{"formula": "Si(001)-(2×1):H surface, apart from the reacting sites", "case": "reaction SiH3CH3(g) → SiH2CH3* + H* (dissociative adsorption) at the two atoms of one dimer (bare Si and bare Si), cell cross-section 2.36 nm² parallel to the surface", "xc": "transition-state theory on HSE06-D3(BJ)//r2SCAN+rVV10", "remark": "r2SCAN+rVV10 missed its lab check on barriers", "log10 of the reaction rate per free site in s⁻¹ from the gas at 1 Torr and 400 °C": 3.7, "log10 of the reaction rate per free site in s⁻¹ from the gas at 1 Torr and 600 °C": 3.3, "log10 of the reaction rate per free site in s⁻¹ from the gas at 1 Torr and 800 °C": 3.0, "log10 of the reaction rate per free site in s⁻¹ from the gas at 1 Torr and 1000 °C": 2.9, "log10 of the rate constant in s⁻¹ from the adsorbed state at 400 °C": 10.3, "log10 of the rate constant in s⁻¹ from the adsorbed state at 600 °C": 10.7}
{"formula": "the gas-phase dissociative electron attachment e⁻ + Ir(CO)2(NO) → Ir(CO)(NO)⁻ + CO", "xc": "CCSD(T)//ωB97X-D3(BJ)", "remark": "not checked against measurements; some of this molecule's thresholds have a large triples correction", "thermochemical threshold at 0 K [eV]": 0.04}